Calculated properties

Formula	Symmetry	Method	one-shot GW bandgap before subtracting the exciton binding energy [eV]
TaCs3S4	I-43m	G₀W₀@r2SCAN, before the exciton	4.67